Computed values

compound	symmetry	case	functional	lowest optical phonon frequency at Γ (imaginary shown as negative) [cm⁻¹]
cinnabar-type HgO	-	-0.75% biaxial strain in the (0001) plane	PBE+D3(BJ)	37.57
delta-AuSn	P63/mmc	-3% biaxial strain in the (11-20) plane	PBEsol	49.05
Bi3SbTe6	R-3m, #166	-	PBE+D3(BJ)	35.32
GeTi2O6	C2	-	PBE	83.19